Crystal & System & Theory & Result \\
\hline
second TS of F⁻-induced Si–O bond scission in aqueous Si(OSiH3)(OH)2-OH (a molecular model of SiO2) & 3 further explicit waters, etchant at 1 mol/L, associative path; at this point: Si-O breaks and 2 H transfers & B3LYP-D4/C-PCM & Si-O bond distance (bond to the leaving group) 2.129 Å; absolute value of the imaginary frequency 185 cm⁻¹ \\
first transition state in the aqueous cleavage of the Si-O bond of Si(CH3)3-OSi(CH3)3 by OH⁻ & 3 further explicit waters, etchant at 1 mol/L, associative path; at this point: Si-O forms & B3LYP-D4/C-PCM & Si-O bond distance (bond to the leaving group) 1.763 Å; absolute value of the imaginary frequency 113 cm⁻¹; length of the forming Si–O bond 2.340 Å; angle between the forming bond and the leaving-group bond 177 degrees \\
TS1 for Si–O cleavage by H3PO4 in the SiO2 cluster model Si(OSiH3)F2-OSiH3 in aqueous solution & 3 further explicit waters, etchant at 1 mol/L, associative path; at this point: Si-O forms & B3LYP-D4/C-PCM & Si-O bond distance (bond to the leaving group) 1.614 Å; absolute value of the imaginary frequency 113 cm⁻¹; length of the forming Si–O bond 2.246 Å; angle between the forming bond and the leaving-group bond 83 degrees \\
third transition state in the aqueous cleavage of the Si-O bond of SiF3-OSiH3 (a cluster model of SiO2) by water (helped by NH3) & 3 further explicit waters, etchant at 1 mol/L, associative path; at this point: Si-O forms & B3LYP-D4/C-PCM & Si-O bond distance (bond to the leaving group) 1.681 Å; absolute value of the imaginary frequency 74 cm⁻¹; length of the forming Si–O bond 2.696 Å; angle between the forming bond and the leaving-group bond 176 degrees \\
second transition state in the aqueous cleavage of the Si-O bond of Si(OSiH3)(CH3)2-OSiH3 (a cluster model of a low-k organosilicate) by water & 3 further explicit waters, in pure water, associative path; at this point: H transfer & B3LYP-D4/C-PCM & Si-O bond distance (bond to the leaving group) 1.836 Å; absolute value of the imaginary frequency 497 cm⁻¹ \\
the first intermediate in the aqueous cleavage of the Si-O bond of Si(OH)2-O in the ring Si(OH)2O(SiH2O)3 (a cluster model of SiO2) by HF & 3 further explicit waters, etchant at 1 mol/L, associative path; at this point: adduct & B3LYP-D4/C-PCM & Si-O bond distance (bond to the leaving group) 1.686 Å; d(Si–F) of the new bond 1.763 Å; angle of the new bond relative to the bond to the leaving group 89 degrees \\
second transition state in the aqueous cleavage of the Si-O bond of SiF3-OSi(NH2)3 (a cluster model of silicon oxynitride) by water (helped by H3PO4) & 3 further explicit waters, etchant at 1 mol/L, associative path; at this point: Si-O forms & B3LYP-D4/C-PCM & Si-O bond distance (bond to the leaving group) 1.650 Å; absolute value of the imaginary frequency 62 cm⁻¹; length of the forming Si–O bond 3.104 Å; angle between the forming bond and the leaving-group bond 74 degrees \\
the third intermediate in the aqueous cleavage of the Si-O bond of Si(OH)F2-OSiH3 (a cluster model of SiO2) by H2F3⁻ & 3 further explicit waters, etchant at 1 mol/L, associative path; at this point: adduct & B3LYP-D4/C-PCM & Si-O bond distance (bond to the leaving group) 1.821 Å \\
intermediate in the aqueous cleavage of the Si-O bond of Si(OSi(OH)3)2(OH)-OSi(OH)3 (a cluster model of SiO2) by HF with H3O⁺ & 3 further explicit waters, etchant at 1 mol/L, its parts already together, associative path; at this point: adduct & B3LYP-D4/C-PCM & Si-O bond distance (bond to the leaving group) 1.659 Å; d(Si–F) of the new bond 1.786 Å; angle of the new bond relative to the bond to the leaving group 89 degrees \\
the fourth transition state in the aqueous cleavage of the Si-O bond of Si(NH2)3-OSiH3 (a cluster model of silicon oxynitride) by water & 3 further explicit waters, in pure water, associative path; at this point: Si-O forms & B3LYP-D4/C-PCM & Si-O bond distance (bond to the leaving group) 1.687 Å; absolute value of the imaginary frequency 177 cm⁻¹; length of the forming Si–O bond 2.575 Å; angle between the forming bond and the leaving-group bond 172 degrees \\
transition state of the gas-phase ligand exchange Ir(acac)(CO)2 + SiH(CH3)3 → IrH(CO)2 + Si(CH3)3(OC(CH3)(CHC(CH3)(O))) & singlet path, step 1 of 2; acac: acetylacetonate & ωB97X-D3(BJ) & Si–O separation for the bond created by the reaction 3.16 Å; Mayer bond order for the silicon–oxygen bond established in the course of the reaction 0.00 \\
the fifth transition state in the aqueous cleavage of the Si-O bond of Si(OSiH3)3-OH (a cluster model of SiO2) by HF with HCl & 3 further explicit waters, etchant at 1 mol/L, its parts already together, associative path; at this point: Si-O breaks & B3LYP-D4/C-PCM & Si-O bond distance (bond to the leaving group) 2.221 Å; absolute value of the imaginary frequency 75 cm⁻¹ \\
the intermediate in the aqueous cleavage of the Si-O bond of Si(OSiH3)2(NH2)-OSiH3 (a cluster model of silicon oxynitride) by water & 3 further explicit waters, in pure water, associative path; at this point: adduct & B3LYP-D4/C-PCM & Si-O bond distance (bond to the leaving group) 1.687 Å \\
third transition state in the aqueous cleavage of the Si-O bond of SiF3-OSi(OH)3 (a cluster model of SiO2) by HF with H3PO4 & 3 further explicit waters, etchant at 1 mol/L, its parts already together, associative path; at this point: H transfer & B3LYP-D4/C-PCM & Si-O bond distance (bond to the leaving group) 1.837 Å; absolute value of the imaginary frequency 229 cm⁻¹ \\
the third transition state in the aqueous cleavage of the Si-O bond of Si(OH)2F-OSi(OH)3 (a cluster model of SiO2) by H3PO4 with H3O⁺ & 3 further explicit waters, etchant at 1 mol/L, its parts already together, associative path; at this point: Si-O breaks & B3LYP-D4/C-PCM & Si-O bond distance (bond to the leaving group) 2.245 Å; absolute value of the imaginary frequency 85 cm⁻¹ \\
first transition state in the aqueous cleavage of the Si-O bond of Si(NH2)(OH)2-OSiH3 (a cluster model of silicon oxynitride) by HF & 3 further explicit waters, etchant at 1 mol/L, associative path; at this point: Si-F forms & B3LYP-D4/C-PCM & Si-O bond distance (bond to the leaving group) 1.617 Å; absolute value of the imaginary frequency 88 cm⁻¹; length of the forming Si–F bond 2.490 Å; angle between the forming bond and the leaving-group bond 79 degrees \\
TS1 for Si–O cleavage by HF in the SiO2 cluster model Si(OH)3-OSiH3 in aqueous solution & 3 further explicit waters, etchant at 1 mol/L, associative path; at this point: Si-F forms and 2 H transfers & B3LYP-D4/C-PCM & Si-O bond distance (bond to the leaving group) 1.674 Å; absolute value of the imaginary frequency 139 cm⁻¹; length of the forming Si–F bond 2.078 Å; angle between the forming bond and the leaving-group bond 179 degrees \\
first intermediate of Si–O bond scission in SiF3-OSi(OH)3 (SiO2 cluster model) by HCl in water & 3 further explicit waters, etchant at 1 mol/L, its parts already together, associative path; at this point: adduct & B3LYP-D4/C-PCM & Si-O bond distance (bond to the leaving group) 1.706 Å; d(Si–Cl) of the new bond 2.349 Å; angle of the new bond relative to the bond to the leaving group 90 degrees \\
transition state for gas-phase ligand exchange between Si(OCH3)4 and Si2H6 to give SiH(OCH3)3 and CH3OSiH2SiH3 & reaction path with 2S+1 = 1 & ωB97X-D3(BJ) & d(Si–O) of the breaking bond 1.74 Å; Mayer bond index of the breaking Si···O bond 0.77; d(Si–H) of the breaking bond 1.62 Å; Mayer bond index of the breaking Si···H bond 0.57; length of the forming Si–H bond 1.76 Å; Mayer bond order between the bond-forming Si and H atoms 0.33 \\
second transition state in the aqueous cleavage of the Si-O bond of Si(OH)-O at a corner of the cube Si8O12, whose other corners bear H (a cluster model of SiO2) by H3PO4 & 3 further explicit waters, etchant at 1 mol/L, associative path; at this point: Si-O breaks and 2 H transfers & B3LYP-D4/C-PCM & Si-O bond distance (bond to the leaving group) 1.965 Å; absolute value of the imaginary frequency 672 cm⁻¹ \\
intermediate in the aqueous cleavage of the Si-O bond of Si(NH2)3-OSiH3 (a cluster model of silicon oxynitride) by OH⁻ & 3 further explicit waters, etchant at 1 mol/L, associative path; at this point: adduct & B3LYP-D4/C-PCM & Si-O bond distance (bond to the leaving group) 1.804 Å \\
transition state 3 of the SiF3-OSiH3 + HF2⁻ reaction in water (Si–O scission pathway, cluster model of SiO2) & 3 further explicit waters, etchant at 1 mol/L, associative path; at this point: H transfer & B3LYP-D4/C-PCM & Si-O bond distance (bond to the leaving group) 1.844 Å; absolute value of the imaginary frequency 525 cm⁻¹ \\
the fourth transition state in the aqueous cleavage of the Si-O bond of SiF3-OB(OH)2 (a cluster model of borosilicate glass) by acid hydrolysis with H3O⁺ & 3 further explicit waters, etchant at 1 mol/L, associative path; at this point: Si-O breaks and H transfer & B3LYP-D4/C-PCM & Si-O bond distance (bond to the leaving group) 2.652 Å; absolute value of the imaginary frequency 372 cm⁻¹ \\
first intermediate in the cleavage of the Si–O bond of the SiO2 cluster model Si(OSiH3)F2-OSiH3 by H2PO4⁻ in water & 3 further explicit waters, etchant at 1 mol/L, associative path; at this point: adduct & B3LYP-D4/C-PCM & Si-O bond distance (bond to the leaving group) 1.650 Å \\